Computed values

Pb$_{3}$MgTe$_{2}$I$_{4}$ in P$\bar{3}$m1, no. 164 by HSE06 => calculated least direct gap 1.79 eV